Calculated properties

ZrO2 in the antipolar Pbca structure, dual-substituted on the cation sublattice with 6.25% Sr and 6.25% W, stress-free, one quasi-random Zr28Sr2W2O64 cell by r2SCAN+rVV10 → ECN(Sr) 6.9, mean interatomic distance from Sr to its bonded neighbors 2.399 Å, ECN(Zr) 6.7, mean interatomic distance from Zr to its bonded neighbors 2.147 Å, ECN(W) 6.6, mean interatomic distance from W to its bonded neighbors 1.982 Å